Calculated properties

1. a single Ti adatom on Al(111): r2SCAN+rVV10 distance to the nearest Al atom (at its lowest site) 2.59 Å, height above the clean surface's outermost atom (at its lowest site) 1.94 Å, magnitude of its Hirshfeld spin moment (at its lowest site) 2.02 μB
2. lone tungsten adatom on a pseudomorphic Al monolayer film on Ru(0001): r2SCAN+rVV10 (remark: functionals disagree on its spin; the added element's arrangement is assumed) distance to the nearest Al atom (at the easiest hop's saddle) 2.42 Å, height above the clean surface's outermost atom (at the easiest hop's saddle) 1.88 Å, magnitude of its Hirshfeld spin moment (at the easiest hop's saddle) 2.51 μB
3. F/α-Al2O3(0001) (single adatom, clean surface): r2SCAN+rVV10 (remark: may depend on the cell and k-mesh) distance to the nearest Al atom (at its lowest site) 1.66 Å, height above the clean surface's outermost atom (at its lowest site) 2.19 Å, Bader charge (at its lowest site) -0.88 e, magnitude of its Hirshfeld spin moment (at its lowest site) 0.01 μB